Simulation summary

crystal  space group  system  functional  minimum interatomic distance r_min for Mo-Mo pairs [Å]  shortest Mo–Ni distance [Å]  shortest Mo–Al distance [Å]  minimum interatomic distance r_min for Ni-Ni pairs [Å]  shortest Ni–Al distance [Å]  minimum interatomic distance r_min for Al-Al pairs [Å]
NiAl  Pm-3m  randomly placed Mo atoms on Ni sites, 2.8 per 100 lattice sites, or 6% of the Ni sites  PBEsol  2.46  2.81  2.48  2.76  2.39  2.70